GaN in P63mc, Cu on Ga's site at the threading screw (c-type) dislocation, Burgers vector [0001], line along [0001], lowest core structure found, one defect per 10.4 Å of line by DFT-r2SCAN -> distance from Cu to its nearest atom (in the bulk, charge -1) 1.96 Å, Löwdin charge of Cu (in the bulk, charge -1) 1.23 e, Hirshfeld moment of Cu (in the bulk, charge -1) 0.62 μB
BP in F-43m, interstitial Cu at the B core of the 30° Shockley partial, Burgers vector 1/6⟨112⟩, line along ⟨110⟩, glide plane (111), core structure: glide set, with its core atoms paired along the line, one defect per 12.8 Å of line by DFT-r2SCAN -> distance from Cu to its nearest atom (at the core, charge +1) 2.22 Å, Löwdin charge of Cu (at the core, charge +1) 0.89 e, distance of its best site from the core's centre (charge +1) 0.7 Å, excess Voronoi volume of its best site in the clean core (charge +1) 3.0 %
cubic CdTe (cadmium telluride) in F-43m, No. 216, Cu interstitial at the Te-terminated core of the Frank partial dislocation of interstitial character, b = 1/3⟨111⟩, ξ = ⟨110⟩, SF plane (111), best core geometry from the search, supercell length 18.5 Å per defect along the line by DFT-r2SCAN -> distance from Cu to its nearest atom (at the core, charge +1) 2.43 Å, Löwdin charge of Cu (at the core, charge +1) 0.41 e, distance of its best site from the core's centre (charge +1) 3.1 Å, excess Voronoi volume of its best site in the clean core (charge +1) -0.9 %